According to ωB97M-V//ωB97X-D3(BJ), the gas-phase oxygen transfer Rh(acac)(cod) + N2O → RhO(acac)(cod) + N2 (acac: acetylacetonate, cod: 1,5-cyclooctadiene) (remark: this method missed its lab check on activation energies; a far lower saddle may exist) has a Δ‡H at 298 K (triplet PES, referenced to separated reactants) of 165.3 kJ/mol. At the harmonic transition-state theory on optB88-vdW//rev-vdW-DF2 level, detachment of acac from BH₂ in BH₂OC(CH₃)(CHC(CH₃)(O))* on Co(0001), with both fragments remaining adsorbed (acac: acetylacetonate) (remark: the same calculation in rev-vdW-DF2 missed its lab check on barriers; a lower, chelated state may have been missed) shows a log10(k1/s⁻¹), forward step, T = 200 °C of 4.9, a log10(k1/s⁻¹), forward step, T = 300 °C of 6.4 and a log10(k1/s⁻¹), forward step, T = 400 °C of 7.4. According to HISS, a C-for-Al substitution (C_Al) in α-aluminium oxide (total magnetic moment 1 μB for q = 0 and 0 μB for q = -1) (remark: it has rearranged away from the named sites; this method missed its lab check) has a charge-state transition level (1−/0) referenced to the VBM of 5.78 eV and a charge-state transition level (1−/0) under the CBM of 3.66 eV. According to r²SCAN, a Ga atom (bonded to 4 O; 2.70 Å from the defect) at an O vacancy holding one H (charge +1; as H on metal; the missing O was bonded to 1 Ga and 3 Zn; nearest metals Zn at 1.7 Å, Zn at 2.1 Å, Ga at 2.7 Å, Zn at 2.7 Å and Ga at 3.5 Å) in a-InGaZnO (In:Ga:Zn = 1:3:6) (remark: not checked against measurements; a learned potential made the glass; without the cell's charged background, about 0.2 eV higher per unit of positive charge; with the core hole its sign may differ) has an initial-state contribution to the Ga 1s binding energy shift from the average over Ga atoms in the defect-free film of 0.18 eV and a ΔEB(Ga 1s, initial state) with respect to the same site in the defect-free cell of 0.30 eV. At the LAK on r2SCAN geometries level, an O atom (of a hydroxyl; neighbours Ga at 1.92 Å (which has 4 O), Zn at 2.11 Å (5 O), Zn at 2.19 Å (4 O); H at 0.987 Å; 0.99 Å from the defect) at interstitial H (charge -1; as a hydroxyl; nearest metals Ga at 2.5 Å, Zn at 2.6 Å, Zn at 2.6 Å, Zn at 2.9 Å and Ga at 2.9 Å) in a-InGaZnO (In:Ga:Zn = 1:1:4) (remark: such values missed their lab check; a learned potential made the glass; it may ionize in a larger cell; metals trap two of the electrons, and in HSE06 such forms are almost never as stable as charge +1) shows a ¹⁷O quadrupole coupling C_Q (eQV_zz/h) of -5.28 MHz and an electric field gradient asymmetry parameter of 0.66. At the r2SCAN+rVV10 level, the removal of one surface atom as TiI4(g) on TiN(100) surface carrying 5.6 adsorbed iodine atoms per nm², with no adsorbates beforehand (cell area 0.71 nm²) (remark: not checked against measurements; an upper bound) shows a lowest-energy removal cost among the sites examined, any ligands taken off the surface of 5.99 eV. According to r²SCAN, a Cu-for-Y substitution (Cu_Y) in cubic yttrium(III) oxide (Y site surrounded by 6 O atoms averaging 2.28 Å away, m_tot(q = -1) = 1 μB, m_tot(q = -2) = 0 μB) (remark: it has rearranged away from the named sites; such energies were too low in their lab check) has a vertical emission energy for radiative capture of an electron by the defect in charge state -1 of 0.52 eV and a vertical defect-to-conduction-band transition energy, initial charge -2 of 3.42 eV. According to PBEsol on rescaled r2SCAN geometries, a freestanding 2.94-nm-thick (110)-oriented thin film of moly disilicide (MoSi₂) in I4/mmm, tetragonal (13 atomic planes, ordered array of 5.6 F adatoms per nm² on the upper surface) has a N(EF) per atom of the conductor of 0.195 states/(eV atom). According to HSE06 on r2SCAN geometries, a Zn atom (neighbours O at 1.95, 1.95, 2.01 and 2.04 Å; nearest metal Zn at 2.78 Å; 2.17 Å from the defect) at interstitial H (charge +1; as a hydroxyl; nearest metals Zn at 2.2 Å, Zn at 2.3 Å, Zn at 2.5 Å, Zn at 2.7 Å and Zn at 2.7 Å) in amorphous In-Zn oxide (In:Zn = 1:3) (remark: such values missed their lab check; a learned potential made the glass; the sign means little, as η is near 1) has a ⁶⁷Zn NMR quadrupolar coupling parameter C_Q of 10.8 MHz and an electric field gradient asymmetry parameter of 0.97. At the HSE level, As on Si's site next to C on O's site in α-quartz SiO2 in P3221 (net spin 2 μB at charge +3 and 1 μB at charge +2, in a metastable form at charge +2) (remark: it has rearranged away from the named sites; one charge is never the lowest (negative U); the same atoms are lower as another defect; the spin is unsure; the pair isn't bound at some charges; an unsure charge correction; such energies were too low in their lab check) shows a vertical emission energy for radiative capture of an electron by the defect in charge state +3 of 5.32 eV and a vertical absorption energy for exciting a valence band electron to the defect at charge +3 of 2.50 eV. According to r²SCAN, an O atom (bonded to 2 In and 1 Zn; to 2 In and 2 Zn without the defect; 2.79 Å from the defect) at an O vacancy holding one H (charge -1; as H on metal; the missing O was bonded to 2 In and 2 Zn; nearest metals In at 1.7 Å, In at 2.0 Å, Zn at 2.3 Å, Zn at 2.9 Å and Ga at 3.6 Å) in a-InGaZnO (In:Ga:Zn = 5:1:3) (remark: not checked against measurements; a learned potential made the glass; it may ionize in a larger cell; metals trap two of the electrons, and in HSE06 such forms are almost never as stable as charge +1; without the cell's charged background, about 0.2 eV higher per unit of positive charge; with the core hole its sign may differ) has an initial-state contribution to the O 1s binding energy shift from the average over O atoms in the defect-free film of -0.27 eV and a ΔEB(O 1s, initial state) with respect to the same site in the defect-free cell of -0.20 eV. At the HSE level, interstitial Ag (Agᵢ) in m-hafnium dioxide (charge 0, spin 1/2, about C1 symmetry, nucleus: Ag with 3 O at 2.13 to 2.32 Å and 4 Hf at 2.57 to 2.83 Å, part of the defect and with the most spin) (remark: transition-metal guests' couplings missed their lab check; this charge is never the stable one) shows an axial component b of the ¹⁰⁷Ag hyperfine tensor (A∥ = A_iso + 2b) of -11.7 MHz. According to optB88-vdW on rev-vdW-DF2 geometries, an ordered monolayer of the sulfonic acid C4H10O3S (R-SO3H → RSO3* + H*, R = butyl, H* on a surface anion) on bare monoclinic ZrO2(001) (3.73 molecules per nm², 1 per cell) (remark: not checked against measurements; the surface may rebuild to a lower form) has an energy of reaction per attached molecule starting from the unfunctionalised substrate and the gas (negative if downhill) of -3.21 eV. At the r²SCAN level, an O atom (of a hydroxyl; neighbours Ga at 1.98 Å (which has 6 O), In at 2.23 Å (7 O); H at 0.964 Å; 0.96 Å from the defect) at interstitial H (charge -1; as a hydroxyl; nearest metals Ga at 2.6 Å, In at 2.7 Å, Ga at 2.8 Å, Ga at 3.1 Å and Ga at 3.2 Å) in amorphous In-Ga oxide (In:Ga = 1:5) (remark: not checked against measurements; a learned potential made the glass; metals trap two of the electrons, and in HSE06 such forms are almost never as stable as charge +1; includes a lasting rearrangement of the glass; without the cell's charged background, about 0.2 eV higher per unit of positive charge; with the core hole its sign may differ) shows an initial-state contribution to the O 1s binding energy shift from the average over O atoms in the defect-free film of 0.07 eV and a ΔEB(O 1s, initial state) with respect to the same site in the defect-free cell of 1.10 eV. At the r²SCAN level, In interstitial migration in dititanium nitride (Ti₂N) in P4₂/mnm, tetragonal (remark: not checked against measurements; a lower, disordered structure isn't counted) shows a migration energy along [001] of 0.28 eV, an Em (3D) of 2.04 eV and a dissolution energy of In at the rate-limiting saddle point (reference: bulk indium) of 7.05 eV. According to GGA-PBEsol, Hf interstitial migration in alpha-beryllia (path: the lowest for long-range travel within one plane, charge +4) (remark: a rival form or path lies close; not checked against measurements) has a volume of migration, defined as +∂Em/∂p of 1.3 Å³, a biaxial strain sensitivity of the activation energy for migration, (001) plane, tension positive of 186 meV/%, a lowest (signed) strain coefficient of the migration energy among orientations, under uniaxial tension along [100] of -15 meV/% and a maximum strain derivative of the migration barrier over orientations, uniaxial stress along [100] (tensile strain positive) of 127 meV/%.